Simulation summary

When Sn3SiO8 (C2, monoclinic) is calculated with HSE06 (remark: doubtful: it includes the strain energy of another functional's geometry), the ΔE_mix vs. I-4 SnO2 and I-4 SiO2 is 7.338 meV atom⁻¹.